Simulation summary

* rock-salt MgO, N atom occupying an O lattice site, spin-1 center with charge +1, near-D3d configuration: r²SCAN on HSE06 geometries net spin on all the Mg atoms 0.05 electrons, net spin on all the N atoms 1.43 electrons, net spin on all the O atoms 0.52 electrons